Simulation summary

r2SCAN+SOC gives Ca2Pt3CuGa4 (P-4m2, tetragonal) a density of states within about 0.4 eV of the Fermi energy of 0.446 states/eV per atom. DFT-PBEsol gives ScFeCo2C (P4/mmm, tetragonal) a density of states within about 0.4 eV of the Fermi energy of 0.671 states/eV per atom, a degree of spin polarisation around E_F of -24.66 % and a maximum spin magnetic moment on a single atom of 0.472 μB.